DFT results

monoclinic AuNiBa$_{5}$ (No. 15) by r2SCAN meta-GGA → N(E$_{F}$) including spin-orbit coupling 0.61 per eV per atom
orthorhombic Pb$_{3}$O$_{5}$S (No. 36) by r2SCAN+rVV10 → m$_{h}$* (∥ c) 1.6 m_e, effective hole mass parallel to a 20 m_e, b-axis hole effective mass 20 m_e
La2Au4Al3Si (P-4m2) by r2SCAN meta-GGA → absorptive part of the interband relative permittivity at 3 eV 8.5, absorptive part of the interband relative permittivity at 5 eV 7.6
orthorhombic RhZr$_{4}$N$_{2}$ (No. 63) by r2SCAN meta-GGA → CIELAB lightness 75, redness (a*) 1, b* coordinate in CIELAB colour space 9, colour coordinate C* (CIELAB) 9
MgTiCu4Zn2 (P4/mmm) by r2SCAN meta-GGA → ratio of absorption cross-section to particle volume for a small sphere suspended in water at wavelengths of 400 to 700 nm 13 μm²/μm³, ratio of absorption cross-section to particle volume for a small sphere suspended in water at wavelengths of 700 to 1350 nm 6.1 μm²/μm³
orthorhombic Pt$_{2}$Ca$_{3}$Ge$_{3}$ (No. 63) by r2SCAN meta-GGA (remark: metallic, and in good metals electrons carry most of the heat) → Pugh ratio (K/G) 1.98, longitudinal sound velocity 4.21 km s⁻¹, shear sound velocity 2.31 km s⁻¹, Debye sound velocity v$_{D}$ 2.58 km s⁻¹, Debye temperature 278 K, minimum lattice thermal conductivity κ$_{min}$ 0.64 W/m·K
La8Au2Zn (C2/m) by r2SCAN meta-GGA (remark: metallic, and in good metals electrons carry most of the heat) → Pugh ratio (K/G) 2.06, longitudinal sound velocity 2.70 km s⁻¹, shear sound velocity 1.47 km s⁻¹, Debye sound velocity v$_{D}$ 1.64 km s⁻¹, Debye temperature 155 K, minimum lattice thermal conductivity κ$_{min}$ 0.32 W/m·K
Cs2NpBr5Cl (I4mm) by r2SCAN+U → volume 38.3 Å³/atom